DFT results

Formula, Space group, Case, Functional, Remark, Result
W4MoC5 (tungsten molybdenum carbide), "P-6m2, no. 187", -, PBEsol+DMFT, -, largest screened d-shell local moment in the paramagnetic phase 0.051 μ_B; largest equal-time local magnetic moment of any d shell 1.703 μ_B; mass enhancement factor 1.014
MoW3Te8 (molybdenum tungsten telluride), "P-6m2, no. 187", -, PBEsol+DMFT, -, largest screened d-shell local moment in the paramagnetic phase 0.000 μ_B; largest equal-time local magnetic moment of any d shell 1.774 μ_B
V4SiC2S, P-6m2, -, PBEsol+DMFT, -, largest screened d-shell local moment in the paramagnetic phase 0.183 μ_B; largest equal-time local magnetic moment of any d shell 1.793 μ_B; mass enhancement factor 1.211
SmRh3C (samarium rhodium carbide), "Pm-3m, no. 221", -, PBEsol+DMFT, -, largest screened d-shell local moment in the paramagnetic phase 0.000 μ_B; largest equal-time local magnetic moment of any d shell 1.242 μ_B; mass enhancement factor 1.100
cubic perovskite BaFeO3, -, -, PBEsol+DMFT, -, largest screened d-shell local moment in the paramagnetic phase 3.808 μ_B; largest equal-time local magnetic moment of any d shell 3.965 μ_B
D019 Fe3Ga, "P63/mmc, no. 194", +0.8% strain applied along the [0001] axis, PBEsol+DMFT, -, largest screened d-shell local moment in the paramagnetic phase 1.483 μ_B; largest equal-time local magnetic moment of any d shell 2.194 μ_B; mass enhancement factor 3.805
HfNi3 intermetallic, "Pm-3m, no. 221", -, PBEsol+DMFT, -, largest screened d-shell local moment in the paramagnetic phase 0.021 μ_B; largest equal-time local magnetic moment of any d shell 1.015 μ_B; mass enhancement factor 1.129
Mn2FePb intermetallic, "P4/mmm, no. 123", -, PBEsol+DMFT, -, largest screened d-shell local moment in the paramagnetic phase 3.025 μ_B; largest equal-time local magnetic moment of any d shell 3.306 μ_B
MnF3, R-3c, on the lattice of CoF3, PBEsol+DMFT, -, largest screened d-shell local moment in the paramagnetic phase 3.895 μ_B; largest equal-time local magnetic moment of any d shell 3.944 μ_B
MnTe (manganese telluride), "I-4m2, no. 119", -, PBEsol+DMFT, -, largest screened d-shell local moment in the paramagnetic phase 4.816 μ_B; largest equal-time local magnetic moment of any d shell 4.835 μ_B
PtMn intermetallic, "Pm-3m, no. 221", fixed NiMn cell, PBEsol+DMFT, -, largest screened d-shell local moment in the paramagnetic phase 3.564 μ_B; largest equal-time local magnetic moment of any d shell 3.714 μ_B
Ti4C3O, "Cmmm, no. 65", -, PBEsol+DMFT, -, largest screened d-shell local moment in the paramagnetic phase 0.069 μ_B; largest equal-time local magnetic moment of any d shell 1.500 μ_B; mass enhancement factor 1.120
RuNi8 intermetallic, "I4/mmm, no. 139", -, PBEsol+DMFT, -, largest screened d-shell local moment in the paramagnetic phase 0.474 μ_B; largest equal-time local magnetic moment of any d shell 1.593 μ_B; mass enhancement factor 1.889
TiAg2, Cmcm, -, PBEsol+DMFT, not the ground state, largest screened d-shell local moment in the paramagnetic phase 0.607 μ_B; largest equal-time local magnetic moment of any d shell 1.775 μ_B; mass enhancement factor 1.742
LaRu2SiAs, "I4mm, no. 107", pressure: 6 GPa, PBEsol+DMFT, -, largest screened d-shell local moment in the paramagnetic phase 0.000 μ_B; largest equal-time local magnetic moment of any d shell 1.443 μ_B; mass enhancement factor 1.077
Mn2Co4In5Ga intermetallic, "I4/mmm, no. 139", -, PBEsol+DMFT, -, largest screened d-shell local moment in the paramagnetic phase 3.124 μ_B; largest equal-time local magnetic moment of any d shell 3.351 μ_B